First-principles data

CH2NH2* → CH2NH* + H* on Si-terminated TiSi(210) (b < c < a) / rev-vdW-DF2 / nitrogen-hydrogen distance in the activated complex (bond being broken): 1.50 Å / abs(ν_imag) at the TS, rigid slab: 1209 cm⁻¹ / net adsorbate charge at the transition state from Bader analysis: -1.01 e / ZPVE correction to the forward barrier height: -0.19 eV
elementary step NH3* + F* → NH2* + HF* on Al/Co-terminated CoAl(110) / rev-vdW-DF2 / nitrogen-hydrogen distance in the activated complex (bond being broken): 1.58 Å / H–F distance in the transition state, forming bond: 1.05 Å / abs(ν_imag) at the TS, rigid slab: 251 cm⁻¹ / net adsorbate charge at the transition state from Bader analysis: -0.80 e / ZPVE correction to the forward barrier height: -0.12 eV
reaction Mo(N(CH3)2)(NH)* → Mo(HN(CH3)2)N* on Mo/N-terminated β-Mo2N(001) / rev-vdW-DF2 / nitrogen-hydrogen distance in the activated complex (bond being broken): 1.24 Å / N–H distance in the transition state, forming bond: 1.43 Å / abs(ν_imag) at the TS, rigid slab: 1476 cm⁻¹ / net adsorbate charge at the transition state from Bader analysis: -0.37 e / ZPVE correction to the forward barrier height: -0.13 eV
dissociation of adsorbed HN(CH3)2 into adsorbed N(CH3)2 and H on Ru(0001) / rev-vdW-DF2 / nitrogen-hydrogen distance in the activated complex (bond being broken): 1.58 Å / abs(ν_imag) at the TS, rigid slab: 1176 cm⁻¹ / net adsorbate charge at the transition state from Bader analysis: -0.22 e / ZPVE correction to the forward barrier height: -0.29 eV
NH3(ads) → NH2(ads) + H(ads) on Mo(110) at a Cl precoverage of 8.9 nm⁻², 1.12 nm² surface supercell / rev-vdW-DF2 (remark: the barrier may be too high, as the path starts above the reactants' lowest state) / nitrogen-hydrogen distance in the activated complex (bond being broken): 1.33 Å / abs(ν_imag) at the TS, rigid slab: 1265 cm⁻¹ / net adsorbate charge at the transition state from Bader analysis: -0.27 e / ZPVE correction to the forward barrier height: -0.17 eV
the reaction Ta(CH3O)2(NH)* → Ta(CH3OH)(CH3O)N* on N-terminated ε-TaN(10-11) / rev-vdW-DF2 / nitrogen-hydrogen distance in the activated complex (bond being broken): 1.40 Å / O–H distance in the transition state, forming bond: 1.17 Å / abs(ν_imag) at the TS, rigid slab: 998 cm⁻¹ / net adsorbate charge at the transition state from Bader analysis: -0.23 e / ZPVE correction to the forward barrier height: -0.10 eV
CHNH(a) → HCN(a) + H(a) on Al3Sc(111)-Al/Sc / rev-vdW-DF2 / nitrogen-hydrogen distance in the activated complex (bond being broken): 1.47 Å / abs(ν_imag) at the TS, rigid slab: 1176 cm⁻¹ / net adsorbate charge at the transition state from Bader analysis: -2.06 e / ZPVE correction to the forward barrier height: -0.20 eV
NH2N(a) → NHN(a) + H(a) on HfN(100)-Hf/N / rev-vdW-DF2 (remark: the program warned about an electronic state) / nitrogen-hydrogen distance in the activated complex (bond being broken): 1.49 Å / abs(ν_imag) at the TS, rigid slab: 1116 cm⁻¹ / net adsorbate charge at the transition state from Bader analysis: -1.23 e / ZPVE correction to the forward barrier height: -0.20 eV
conversion of adsorbed N2H4 and adsorbed chlorine into adsorbed NH2NH and adsorbed HCl on W(110) / rev-vdW-DF2 / nitrogen-hydrogen distance in the activated complex (bond being broken): 1.49 Å / H–Cl distance in the transition state, forming bond: 1.46 Å / abs(ν_imag) at the TS, rigid slab: 438 cm⁻¹ / net adsorbate charge at the transition state from Bader analysis: -0.61 e / ZPVE correction to the forward barrier height: -0.18 eV
scission of CH2NH* into CH2N* and H* on the (011) face of IrSi terminated by Si (axes b < a < c) / rev-vdW-DF2 / nitrogen-hydrogen distance in the activated complex (bond being broken): 1.39 Å / abs(ν_imag) at the TS, rigid slab: 1175 cm⁻¹ / net adsorbate charge at the transition state from Bader analysis: -0.47 e / ZPVE correction to the forward barrier height: -0.21 eV
NH3(a) → NH2(a) + H(a) on NiAl(110)-Al/Ni / rev-vdW-DF2 / nitrogen-hydrogen distance in the activated complex (bond being broken): 1.65 Å / abs(ν_imag) at the TS, rigid slab: 692 cm⁻¹ / net adsorbate charge at the transition state from Bader analysis: -0.62 e / ZPVE correction to the forward barrier height: -0.23 eV
Ti(NH)Br2(a) → TiNBr2(a) + H(a) on TiN(100)-N/Ti / rev-vdW-DF2 / nitrogen-hydrogen distance in the activated complex (bond being broken): 1.36 Å / abs(ν_imag) at the TS, rigid slab: 1418 cm⁻¹ / net adsorbate charge at the transition state from Bader analysis: -0.42 e / ZPVE correction to the forward barrier height: -0.10 eV
CH3NH(a) → CH3N(a) + H(a) on Ti5Si3(0001)-Si/Ti / rev-vdW-DF2 (remark: the program warned about an electronic state) / nitrogen-hydrogen distance in the activated complex (bond being broken): 1.33 Å / abs(ν_imag) at the TS, rigid slab: 1281 cm⁻¹ / net adsorbate charge at the transition state from Bader analysis: -0.98 e / ZPVE correction to the forward barrier height: -0.18 eV
reaction HMe-amd* → Me-amd* + H* on Ir(111), HMe-amd: N,N'-dimethylacetamidine, Me-amd: N,N'-dimethylacetamidinate / rev-vdW-DF2 / nitrogen-hydrogen distance in the activated complex (bond being broken): 1.39 Å / abs(ν_imag) at the TS, rigid slab: 1131 cm⁻¹ / net adsorbate charge at the transition state from Bader analysis: 0.03 e / ZPVE correction to the forward barrier height: -0.19 eV
NH(a) → H(a) + N(a) dissociation step on the Ni(111) facet / rev-vdW-DF2 / nitrogen-hydrogen distance in the activated complex (bond being broken): 1.39 Å / abs(ν_imag) at the TS, rigid slab: 1145 cm⁻¹ / net adsorbate charge at the transition state from Bader analysis: -0.71 e / ZPVE correction to the forward barrier height: -0.21 eV
the reaction CH3CH(CH3)NHCCH* → CH3CH(CH3)NCCH* + H* on Co/Si-terminated CoSi(100) / rev-vdW-DF2 / nitrogen-hydrogen distance in the activated complex (bond being broken): 1.56 Å / abs(ν_imag) at the TS, rigid slab: 897 cm⁻¹ / net adsorbate charge at the transition state from Bader analysis: -0.84 e / ZPVE correction to the forward barrier height: -0.23 eV
the reaction CHNH2* → CHNH* + H* on Co(0001) / rev-vdW-DF2 / nitrogen-hydrogen distance in the activated complex (bond being broken): 1.36 Å / abs(ν_imag) at the TS, rigid slab: 1177 cm⁻¹ / net adsorbate charge at the transition state from Bader analysis: -0.46 e / ZPVE correction to the forward barrier height: -0.14 eV
the reaction NH3* → NH2* + H* on Si-terminated ZrSi2(021) (axes c < a < b) / rev-vdW-DF2 / nitrogen-hydrogen distance in the activated complex (bond being broken): 1.37 Å / abs(ν_imag) at the TS, rigid slab: 1278 cm⁻¹ / net adsorbate charge at the transition state from Bader analysis: -0.41 e / ZPVE correction to the forward barrier height: -0.18 eV
the reaction CH3NH2* → CH3NH* + H* on Si-terminated HfSi(210) (axes b < c < a) / rev-vdW-DF2 / nitrogen-hydrogen distance in the activated complex (bond being broken): 1.52 Å / abs(ν_imag) at the TS, rigid slab: 1173 cm⁻¹ / net adsorbate charge at the transition state from Bader analysis: -0.51 e / ZPVE correction to the forward barrier height: -0.22 eV
CHNH* → HCN* + H* on the Al-terminated Al3Ti(110) surface / rev-vdW-DF2 / nitrogen-hydrogen distance in the activated complex (bond being broken): 1.57 Å / abs(ν_imag) at the TS, rigid slab: 925 cm⁻¹ / ZPVE correction to the forward barrier height: -0.22 eV
the reaction NH3* → NH2* + H* on Al-terminated θ-CuAl2(001) / rev-vdW-DF2 / nitrogen-hydrogen distance in the activated complex (bond being broken): 1.56 Å / abs(ν_imag) at the TS, rigid slab: 1203 cm⁻¹ / net adsorbate charge at the transition state from Bader analysis: -1.15 e / ZPVE correction to the forward barrier height: -0.23 eV
splitting of surface-bound NH3 into surface-bound NH2 and H on the rhodium (111) surface already carrying 1.3 cyclopentadienyl ligands per square nanometer, 1.57 nm² surface supercell / rev-vdW-DF2 / nitrogen-hydrogen distance in the activated complex (bond being broken): 1.66 Å / abs(ν_imag) at the TS, rigid slab: 902 cm⁻¹ / net adsorbate charge at the transition state from Bader analysis: -0.20 e / ZPVE correction to the forward barrier height: -0.27 eV
the reaction CHNH2* → CHNH* + H* on Al-terminated RuAl(100) / rev-vdW-DF2 / nitrogen-hydrogen distance in the activated complex (bond being broken): 1.30 Å / abs(ν_imag) at the TS, rigid slab: 1304 cm⁻¹ / net adsorbate charge at the transition state from Bader analysis: -1.41 e / ZPVE correction to the forward barrier height: -0.18 eV
the reaction CH2NH* → CH2N* + H* on Ni-terminated δ-Ni2Si(100) (axes b < a < c) / rev-vdW-DF2 / nitrogen-hydrogen distance in the activated complex (bond being broken): 1.47 Å / abs(ν_imag) at the TS, rigid slab: 1034 cm⁻¹ / net adsorbate charge at the transition state from Bader analysis: -0.79 e / ZPVE correction to the forward barrier height: -0.18 eV
CH3CNHCH2(a) → CH3CNCH2(a) + H(a) on NiSi(111)-Ni/Si / rev-vdW-DF2 / nitrogen-hydrogen distance in the activated complex (bond being broken): 1.38 Å / abs(ν_imag) at the TS, rigid slab: 1079 cm⁻¹ / net adsorbate charge at the transition state from Bader analysis: -1.88 e / ZPVE correction to the forward barrier height: -0.18 eV
the reaction NH2* → NH* + H* on Al-terminated γ-TiAl(110) / rev-vdW-DF2 / nitrogen-hydrogen distance in the activated complex (bond being broken): 1.35 Å / abs(ν_imag) at the TS, rigid slab: 1278 cm⁻¹ / net adsorbate charge at the transition state from Bader analysis: -1.46 e / ZPVE correction to the forward barrier height: -0.19 eV
the reaction NH3* + O* → NH2* + OH* on Al-terminated Al3Ta(110) / rev-vdW-DF2 / nitrogen-hydrogen distance in the activated complex (bond being broken): 1.43 Å / H–O distance in the transition state, forming bond: 1.17 Å / abs(ν_imag) at the TS, rigid slab: 807 cm⁻¹ / net adsorbate charge at the transition state from Bader analysis: -1.76 e / ZPVE correction to the forward barrier height: -0.14 eV
conversion of adsorbed N2H4 and adsorbed chlorine into adsorbed NH2NH and adsorbed HCl on Cu(111) / rev-vdW-DF2 / nitrogen-hydrogen distance in the activated complex (bond being broken): 1.72 Å / H–Cl distance in the transition state, forming bond: 1.38 Å / abs(ν_imag) at the TS, rigid slab: 100 cm⁻¹ / net adsorbate charge at the transition state from Bader analysis: -0.47 e / ZPVE correction to the forward barrier height: -0.14 eV
CH2NH2* → CH2NH* + H* on the Si-terminated NiSi2(111) surface / rev-vdW-DF2 / nitrogen-hydrogen distance in the activated complex (bond being broken): 1.54 Å / abs(ν_imag) at the TS, rigid slab: 1216 cm⁻¹ / net adsorbate charge at the transition state from Bader analysis: -1.21 e / ZPVE correction to the forward barrier height: -0.17 eV
reaction HMe-amd* → Me-amd* + H* on Ru/Si-terminated CsCl-type RuSi(110), HMe-amd: N,N'-dimethylacetamidine, Me-amd: N,N'-dimethylacetamidinate / rev-vdW-DF2 / nitrogen-hydrogen distance in the activated complex (bond being broken): 1.40 Å / abs(ν_imag) at the TS, rigid slab: 1169 cm⁻¹ / net adsorbate charge at the transition state from Bader analysis: -0.43 e / ZPVE correction to the forward barrier height: -0.17 eV
CH3NH2(a) → CH3NH(a) + H(a) on CoSi2(110)-Co/Si / rev-vdW-DF2 / nitrogen-hydrogen distance in the activated complex (bond being broken): 1.35 Å / abs(ν_imag) at the TS, rigid slab: 1165 cm⁻¹ / net adsorbate charge at the transition state from Bader analysis: -0.37 e / ZPVE correction to the forward barrier height: -0.20 eV